Calculated properties

hcp nickel / DFT (PBEsol) / magnetic moment 0.64 μB per atom; vs experiment: Ni (fcc, Fm-3m): saturation moment per atom 0.6 μB
MnS (manganese sulfide) in Cmc2_1, -0.5% [001] uniaxial strain / DFT (PBEsol) / magnetic moment 0.00 μB per atom